Simulation summary

Formula & Symmetry & System & Theory & Remark & Isotropic hyperfine constant a(²⁹Si) [MHz] & Axial component b of the ²⁹Si hyperfine tensor (A∥ = a + 2b) [MHz] \\
\hline
diamond cubic Si & Fd$\bar{3}$m & Ca interstitial defect, charge 0, spin 1, about C3v symmetry, nucleus: Si with 4 Si at 2.34 to 2.36 Å, 4.56 Å from the atom with the most spin, mean of 6 alike & HSE06 hybrid DFT & probably depends on the cell's size; rough, as it's sensitive to the k-mesh; the isotropic part lacks core polarization & -17.3 & 0.07 \\
4H-SiC & - & Ga-for-Si substitution complexed with a Sc-for-Si substitution, 4H polytype, charge -1, spin 1/2, on the hexagonal site of Si and the quasi-cubic site of Si, about Cs symmetry, nucleus: Si with 4 C at 1.83 to 1.88 Å, 1.83 Å from the atom with the most spin, mean of 2 alike & HSE06 hybrid DFT & the isotropic part lacks core polarization & 28.4 & 0.51 \\